Computed values

Task: estimate the transition-state theory on r2SCAN+rVV10 result for the etch step (*CH2)SiF3 + H2O(g) → *CH3 + SiF3(OH)(g) (H2O breaking the last Si-C back bond) on α-cristobalite SiO2(101) surface with 4.9 single silanols/nm² (1.63 nm² supercell) (remark: this method missed its lab check on barriers).
Answer: log base 10 of the number of barrier crossings per second per open site from the gas at 25 °C and 1 Torr -20.6, log base 10 of the number of barrier crossings per second per open site from the gas at 250 °C and 1 Torr -11.2, log base 10 of the number of barrier crossings per second per open site from the gas at 600 °C and 1 Torr -6.1, decadic logarithm of the barrier-crossing rate constant in s⁻¹ from the adsorbed state at 25 °C -19.8, decadic logarithm of the barrier-crossing rate constant in s⁻¹ from the adsorbed state at 250 °C -6.6 and decadic logarithm of the barrier-crossing rate constant in s⁻¹ from the adsorbed state at 600 °C 0.4

Q: What does transition-state theory on HSE06-D3(BJ)//r2SCAN+rVV10 give for the etch step Cl2(g) → Cl (on its neighbour Ge) + Cl (on the site's own Ge), with the surface's Ge-Ge (the named bond) parted (the first reaction of Cl2 near the Ge-Ge back bond of (*Ge)2GeF2; once the site has reacted with 1 F2) on Ge(111), with one F on each top Ge atom (1.25 nm² cell) (remark: r2SCAN+rVV10 missed its lab check on barriers; an adsorbed atom starts beneath the surface; another bond may react more easily)?
A: The log10 of the rate in s⁻¹ at which a free site reacts over the barrier with the gas at 1 Torr, 25 °C is -11.3, the log10 of the rate in s⁻¹ at which a free site reacts over the barrier with the gas at 1 Torr, 250 °C is -5.4, the log10 of the rate in s⁻¹ at which a free site reacts over the barrier with the gas at 1 Torr, 600 °C is -2.1, the common logarithm of the elementary-step rate constant in s⁻¹ at 25 °C, referenced to the adsorbed state is -4.3 and the common logarithm of the elementary-step rate constant in s⁻¹ at 250 °C, referenced to the adsorbed state is 2.7.

Task: estimate the transition-state theory on RPBE//r2SCAN+rVV10 result for the etch step (*Si)3Si(CH3) + H2O(g) → (*Si)2Si(CH3)(OH) + *SiH (H2O breaking the Si-Si back bond) on H-covered Si(111) with one adatom bound to each topmost Si (1.15 nm² supercell) (remark: r2SCAN+rVV10 missed its lab check on barriers).
Answer: log base 10 of the number of barrier crossings per second per open site from the gas at 25 °C and 1 Torr -38.8, log base 10 of the number of barrier crossings per second per open site from the gas at 250 °C and 1 Torr -21.3 and log base 10 of the number of barrier crossings per second per open site from the gas at 600 °C and 1 Torr -11.9

Q: What does transition-state theory on RPBE//r2SCAN+rVV10 give for the reaction C2H2(g) → C2H2* (addition to dangling bonds; one C atom bonds to the bare site) at a bare Si atom on otherwise H-covered 3C-SiC(001)-2×1 (a neighbouring Si bears H, 1.52 nm² cell) (remark: r2SCAN+rVV10 missed its lab check on barriers)?
A: The decadic logarithm of the rate per available site in 1/s, from the gas phase over the barrier, at 1 Torr and 1100 °C is 2.7, the decadic logarithm of the rate per available site in 1/s, from the gas phase over the barrier, at 1 Torr and 1350 °C is 3.0 and the decadic logarithm of the rate per available site in 1/s, from the gas phase over the barrier, at 1 Torr and 1600 °C is 3.2.